First-principles data

Task: estimate the DFT-LDA result for FeMgO2 in No. 166 (+3% uniaxial strain along [1-100], other dimensions held).
Answer: net magnetic moment μ 1.00 μB/atom

Task: estimate the DFT (PBE) result for Co3Rh in No. 36.
Answer: net magnetic moment μ 1.45 μB/atom

Q: What does MS2 give for ReWSe4 in No. 187 (at 2 GPa)?
A: The net magnetic moment μ is 0.00 μB/atom.

Q: What does DFT (PBEsol) give for MnO in No. 166 (-0.5% biaxial strain in the (0001) plane)?
A: The net magnetic moment μ is 0.00 μB/atom.